First-principles data

Ga₂Se₃ in C2/m, ultrathin sheet, layer count 2 by DFT-r2SCAN -> conduction band minimum below the vacuum level 3.86 eV
IrLa₂ in P3̄m1, (101̄0) facet, film 7.3 angstroms in thickness by vdW-DF -> electronic density of states near the Fermi level (within about 0.2 eV) 1.164 states/eV per atom